First-principles data

We ran transition-state theory on HSE06-D3(BJ)//r2SCAN+rVV10 on the reaction O-H* + BuCHCH2 → O-(BuCHCH2·H)* (BuCHCH2 = 1-hexene) on methylated amorphous SiO2 with 2.8 Si-CH3/nm² and 1.4 OH/nm² (model of SiOCH) (10 Pa gas pressure, 1.45 nm² cell) (remark: r2SCAN+rVV10 missed its lab check on sticking probabilities; one patch of a glass that a learned potential made; the slab may have a lower form) and found that its lg(r_net / s⁻¹) per site, competing pathways excluded, T = 150 °C is -15.8, its lg(r_net / s⁻¹) per site, competing pathways excluded, T = 250 °C is -13.1, its lg(r_net / s⁻¹) per site, competing pathways excluded, T = 350 °C is -11.2 and its lg(r_net / s⁻¹) per site, competing pathways excluded, T = 450 °C is -9.8.